DFT results

cassiterite (stannic oxide), chromium on the tin site, charge -1, spin 3/2, about D2h symmetry, nucleus: Sn with 6 O at 2.04 to 2.09 Å, 3.68 Å from the atom with the most spin, mean of 4 alike; r2SCAN on HSE06 geometries (remark: the isotropic part lacks core polarization); isotropic ¹¹⁹Sn hyperfine coupling a -28.9 MHz; axial ¹¹⁹Sn hyperfine coupling b (A∥ = a + 2b) -1.09 MHz